Hg2 Mg2 S1 Se3 (R3m), ε_[1-100] = -1.5%, uniaxial | HSE | volume 26.8 Å³/atom